{"formula": "tetragonal VMo₅Cr₄", "sg": "P4/mmm", "xc": "DFT (r2SCAN)", "λ_dip (reflectance) [nm]": 470, "dip reflectivity R_dip [%]": 58}
{"formula": "tetragonal YSc₂Ag", "sg": "P4mm", "xc": "DFT (r2SCAN)", "ρλ figure of merit along the worst transport axis [×10⁻¹⁶ Ω m²]": 37.4, "current spin polarisation P [%]": -19}